Crystal	System	Method	Remark	Result
a-InGaZnO$_4$ with each replaced O exchanged for 2 Br, 0.9 per nm², starting from the bare surface	recoil ejection of ZnBr from the surface, E$_{kick}$ = 12.58 eV away from the surface along its normal, on ZnBr as a whole incl. bridging ligands, single run, 2 Zn-O, 1 Zn-Br and 1 Br-Zn anchoring bonds, Zn 1.53 Å below the topmost atom, 1.16 nm² cell, 0 K	r²SCAN molecular dynamics	a learned potential made the glass	largest displacement in the slab (as the ZnBr comes clear) 0.97 Å
amorphous In-Zn oxide (In:Zn = 5:1)	O atom (bonded to 3 In; 3.81 Å from the defect) at two interstitial H from a split H2 (charge 0; as one H on metal and a hydroxyl; the metals nearest to either H are In at 1.8 Å, Zn at 2.3 Å, Zn at 2.4 Å, In at 2.8 Å and In at 2.8 Å)	HSE06 on r²SCAN geometries	such values missed their lab check; a learned potential made the glass	quadrupole coupling C_Q of ¹⁷O 5.77 MHz
initially bare Mo(110), then modified (added F: 1.2 per nm²)	recoil ejection of MoF from the surface, kick along the outward normal to the group MoF as a whole with ligands that it shared with its neighbours, which has 10 Mo-Mo and 2 F-Mo bonds to the surface and whose Mo lies 1.48 Å below the highest atom, 0.84 nm² cell at 0 K, one trajectory after a recoil of 9.008 eV	r²SCAN molecular dynamics	-	gain in potential energy (at 144.28 fs) 7.51 eV; gain in potential energy (at 185.59 fs) 7.42 eV; gain in potential energy (at 240.6 fs) 7.62 eV
the reaction Al(CH3CH(CH2)CH3)2Cl* → Al(CH3CH(CH2)CH3)2* + Cl* on Al-terminated NiAl(100)	-	harmonic transition-state theory on r²SCAN+rVV10//rev-vdW-DF2	the same calculation in rev-vdW-DF2 missed its lab check on barriers	log10 of the forward rate constant in s⁻¹ (200 °C) 9.8; log10 of the forward rate constant in s⁻¹ (300 °C) 10.3; log10 of the forward rate constant in s⁻¹ (400 °C) 10.7; log10 of the backward rate constant in s⁻¹ (300 °C, per site at unit coverages) 8.1; log10 of the reaction probability per collision from the gas (300 °C) 0.0